Computed values

Crystal & Symmetry & Case & Theory & Remark & Result \\
\hline
monoclinic Ag$_{4}$Cu & C2/m, No. 12 & neutral Ag vacancy defect, copper-rich, 30 atoms/cell & PBEsol & doubtful: it relaxed to a cell whose proportions differ from the given one's by over 8% & energy of formation 1.1 eV \\
orthorhombic MgZr$_{3}$N & Pmmm, No. 47 & neutral Mg antisite on the Zr site (site 2 of 2), 30-atom cell, μ$_{i}$ = μ$_{i}$(pure element) & r2SCAN & - & energy of formation 1.2 eV \\
orthorhombic BaCaZnTe$_{3}$ & Cmcm, No. 63 & neutral Te vacancy defect (6-fold site), 36-atom cell, μ$_{i}$ = μ$_{i}$(pure element) & HSE06 & - & energy of formation 3.3 eV \\
(100)-oriented monoclinic Fe$_{2}$Pt$_{2}$Ni$_{3}$ surface & C2/m, No. 12 & thickness t = 12.2 Å & MACE-MPA-0 (machine-learned potential) & - & specific surface energy 2.3 J/m^2 \\
SrPtAl2Si & I4mm & - & PBEsol & - & single-crystal elastic constant C33 162.1 GPa; single-crystal elastic constant C44 53.40 GPa; ν (Hill average) 0.276; isotropic aggregate V$_{P}$ 5.020 km/s; polycrystalline transverse sound velocity 2.792 km/s; Debye temperature Θ$_{D}$ from the average sound velocity 345.1 K \\
trigonal SnGe$_{2}$Te$_{3}$ & P3m1, No. 156 & 2D slab, 2 layers thick & TASK & doubtful & electron work function 3.1 eV \\
rhombohedral MgPbF$_{6}$ & R$\bar{3}$, No. 148 & In substitutional on Pb, substituted fraction x = 1/4 & HSE06 & doubtful: the run may have ended in a false, metastable or unconverged electronic or spin state & computed largest gap near E$_{F}$ 4.842 eV; computed energy gap between occupied and unoccupied states 0.000 eV; largest local magnetic moment (spin contribution) 0.148 μB \\
SrAgCu2Sb2 & P-3m1 & In substituting for Sb, 1 in 8 & r2SCAN & - & energy of substitution 0.5 eV \\
orthorhombic Sc$_{4}$MnCu$_{3}$ & Pmmm, No. 47 & - & PET-OMat-S (machine-learned potential) & - & volume 17 Å3/atom \\
monoclinic Zr$_{2}$TiC$_{2}$ & C2/m, No. 12 & neutral Zr vacancy defect (5-fold site), 30-atom cell, μ$_{i}$ = μ$_{i}$(pure element) & r2SCAN+SOC & doubtful: it includes the strain energy of another functional's geometry & energy of formation 7.1 eV \\
cubic barium zirconate & Pm$\bar{3}$m, No. 221 & Cr substitutional on Zr, 12.5% Cr doping & mTASK & - & cell spin magnetic moment 2.012 μB; largest local magnetic moment (spin contribution) 2.504 μB \\
GdFeC2 & Amm2 & - & r2SCAN & doubtful & enthalpy of formation -0.3 eV/atom \\